First-principles data

r2SCAN on r2SCAN+rVV10 geometries gives a surface Al atom (bonded to 3 N; 1.8 Å below the adsorbate-free surface's top heavy atom; one of 2 alike) beside intact adsorbed aniline on AlN(0001), with three F for every four top Al atoms (coverage 1.00 per nm²) (remark: the slab has an unscreened polarization field; a bond of the surface opens) a Q_Bader of Al (ground state) of 2.37 e and an atoms-in-molecules (AIM) charge on Al with the core vacancy present and its charge counted of 2.45 e.

r2SCAN on r2SCAN+rVV10 geometries predicts that a surface Al atom (bonded to F and 4 O, and to O of the adsorbate; 1.8 Å below the adsorbate-free surface's top heavy atom) beside intact adsorbed W(CO)6 on amorphous Al2O3 with 7.2 F per nm² (coverage 0.90 per nm²) (remark: one small patch, and a learned potential made the glass; the surface is metastable, as it has a lower form) has a Q_Bader of Al (ground state) of 2.53 e and an atoms-in-molecules (AIM) charge on Al with the core vacancy present and its charge counted of 3.00 e.

r2SCAN on r2SCAN+rVV10 geometries predicts that a surface Al atom (bonded to 6 Ni and 4 Al, and to Mg of the adsorbate; 0.1 Å below the adsorbate-free surface's top heavy atom) beside adsorbed MgCp2 (with a ligand detached from its metal) on clean NiAl(110) surface (adsorption density 1.08 nm⁻²) (remark: partly dissociated, with a bond stretched by over 18%) has a Q_Bader of Al (ground state) of 1.50 e and an atoms-in-molecules (AIM) charge on Al with the core vacancy present and its charge counted of -0.20 e.

r2SCAN on r2SCAN+rVV10 geometries gives a surface Al atom (bonded to 7 Al, and to C of the adsorbate; 0.2 Å above the adsorbate-free surface's top heavy atom) beside intact adsorbed CO2 on pristine Al(111) (adsorption density 0.91 nm⁻²) (remark: at best metastable, as a reacted form is lower) a Q_Bader of Al (ground state) of 0.69 e and an atoms-in-molecules (AIM) charge on Al with the core vacancy present and its charge counted of -0.62 e.

r2SCAN gives substitutional Ga on the Ti site complexed with substitutional Al on the Ti site in rutile TiO2 (P4_2/mnm) (charge -2, atom: Al with 6 O at 1.89 to 1.95 Å, part of the defect) a QTAIM atomic charge of Al in the ground state of 2.54 e.

r2SCAN gives an Al atom (bonded to 6 O at 1.85 to 2.18 Å; 3.8 Å into the amorphous Al2O3 from the electrode's outer plane) in a stack of TaN(001)/a-Al2O3/TaN(001) MIM structure (remark: one small model of the interface; the stack has a lower, rebuilt form) a topological (Bader) charge of Al in the ground state of 2.60 e and an occupancy gain of the atom carrying the core hole (states within about ±1 eV of EF) of 0.00.

r2SCAN predicts that an Al atom (bonded to 3 O at 1.73 to 1.78 Å and 1 N at 1.84 Å; bonded to the added N; 3.0 Å into the amorphous Al2O3 from the electrode's outer plane) at N on O's site (1.2 Å outside the electrode's outer plane) in a stack of amorphous Al2O3 between W(110) electrodes with 6.2 more O per nm² (remark: one small model of the interface; the stack has a lower, rebuilt form) has a topological (Bader) charge of Al in the ground state of 2.56 e and an occupancy gain of the atom carrying the core hole (states within about ±1 eV of EF) of 0.02.

r2SCAN predicts that substitutional Ga on the Zr site complexed with substitutional Al on the Zr site in monoclinic ZrO2 (P2_1/c) (charge 0, atom: Al with 6 O at 1.85 to 2.16 Å, part of the defect) has a QTAIM atomic charge of Al in the ground state of 2.52 e.